triclinic KAgReBr₃Cl₃ (P1, No. 1) | TM | magnetic moment 0.33 μB per atom
tetragonal Zr₄CrZn₃ (P4/mmm, No. 123), (110) face, 11.6 Å thick film | HISS | magnetic moment 0.05 μB per atom
EuCd2Sb2 (P-3m1), (0001) surface, 14.9 Å film | DFT-LDA | magnetic moment 1.39 μB per atom
CsScMnBr6 (P312), (11-20) surface, 10.2 Å film | r2SCAN meta-GGA | magnetic moment 0.56 μB per atom
tetragonal Co₄Cu₅ (I4/mmm, No. 139) | r2SCAN meta-GGA | magnetic moment 0.82 μB per atom
Mn2As (F-43m) | DFT-LDA (remark: doubtful) | magnetic moment 0.33 μB per atom
Fe3Co4, (001) film, about 10 Å thick ({100} on the underlying cubic axes) | HSE06 hybrid DFT | magnetic moment 2.29 μB per atom
K3CrH6 (Fm-3m), (110) surface, 5.9 Å film | HSE12s | magnetic moment 0.30 μB per atom
Mn3Co (Fm-3m) | r2SCAN meta-GGA | magnetic moment 3.08 μB per atom
monoclinic Ni₂MnFe (C2, No. 5) | HSE06 hybrid DFT | magnetic moment 2.06 μB per atom
orthorhombic Ni₃Pd₃AgBi (Amm2, No. 38) | r²SCAN+rVV10 | magnetic moment 0.18 μB per atom
scheelite gadolinium niobate, (001) face, 11.0 Å thick film | N12 | magnetic moment 1.17 μB per atom
MgCdCoAs2O8 (P1) | r2SCAN meta-GGA | magnetic moment 0.23 μB per atom
Ni4Zn (I4/m), (110) surface, 11.8 Å film | optPBE-vdW | magnetic moment 0.29 μB per atom
triclinic FeCo₄Ni₇ (P1̄, No. 2), (001) face, 18.0 Å thick film | BEEF-vdW | magnetic moment 1.17 μB per atom
Sc2Mn2CSi2 (I4/mmm), (100) surface, 9.4 Å film | r²SCAN+rVV10 | magnetic moment 0.66 μB per atom